First-principles data

Compound, System, Functional, Remark, Shortest edge of the pseudocubic cell [Å], Middle edge of the pseudocubic cell [Å], Longest edge of the pseudocubic cell [Å]
O-deficient t-HfO₂ (P42/nmc) with 3.12% of O sites vacant and uncompensated, "lattice-matched to the (111) plane of the polar phase at -2% biaxial strain, in its own lowest-energy orientation, Hf₃₂O₆₂ supercell", DFT (PBEsol), "not checked against measurements; the tetragonal cell is distorted, and is tetragonal only on average", 5.091, 5.092, 5.242
"Nb:ZrO₂, monoclinic P21/c, with Nb on 12.5% and compensating vacancies on 3.12% of the cation sites", "zero pressure, one Zr₂₇Nb₄O₆₄ SQS", r2SCAN meta-GGA, not checked against measurements, 5.131, 5.214, 5.302
C-doped tetragonal Hf₀.₅Zr₀.₅O₂ (P42/nmc) with 3.12% of the cation sites substituted, "zero pressure, one Zr₁₆Hf₁₅CO₆₄ SQS", r²SCAN+rVV10, "not checked against measurements; the tetragonal cell is distorted, and is tetragonal only on average", 5.074, 5.082, 5.203
Si-doped tetragonal ZrO₂ (P42/nmc) with 3.12% of the cation sites substituted, "zero pressure, one Zr₃₁SiO₆₄ SQS", HSE06 hybrid DFT, not checked against measurements, 5.067, 5.067, 5.194